Calculated properties

| Crystal | Space group | Theory | Result |
|---|---|---|---|
| Cd$_{3}$Zn$_{3}$SeTe$_{5}$ | #156 | Stillinger-Weber (force field) | bulk modulus 51 GPa |
| Sc$_{4}$Pb$_{3}$Ge | #8 | DFT (LDA) | volume 22 Å³ per atom |
| RhPdAs | P4/nmm | DFT-PBEsol | formation energy -0.5 eV per atom |
| InGa$_{3}$P$_{3}$Sb | #160 | hybrid DFT (HSE06) | formation energy -0.3 eV per atom |